S<sub>2</sub>Se (C2), ordered, space group P1, 33% unlike pairs; DFT-LDA; energy relative to the C2 order with 67% unlike pairs: -8.013 meV/atom
Ge<sub>2</sub>O<sub>6</sub>Sn (P1), ordered, space group P1, 67% unlike pairs; HSE06 hybrid DFT (remark: doubtful: it includes the strain energy of another functional's geometry); energy relative to the C2 order with 67% unlike pairs: 0.015 meV/atom